With r2SCAN+rVV10, we obtain for the etch step (*O)3SiF + HF(g) + iPrOH(g) → (*O)2SiF2 + *OH + CH3(CH(CH3)(OH))(g) (HF breaking the Si-O back bond, with iPrOH as the proton's relay) on a-SiO$_2$ (4.1 OH/nm²) (at the Si that starts bonded to F at 1.58, O at 1.60, O at 1.61 and O at 1.63 Å, whose 1.61 Å bond breaks, 1.45 nm² cell) (remark: one patch of a glass that a learned potential made; one site of one small amorphous model; the reference surface relaxed to a lower form; the surface is metastable, as it has a lower form) a pre-reaction highest occupied energy level of the slab with respect to vacuum of -8.31 eV, a position of the slab's lowest empty level prior to reaction, with the vacuum level set to zero of -2.09 eV, a highest occupied energy level of the slab relative to vacuum after the reaction step and removal of any gaseous product of -8.11 eV and a vacuum-aligned lowest unoccupied level of the product slab, free of gaseous products of -1.93 eV.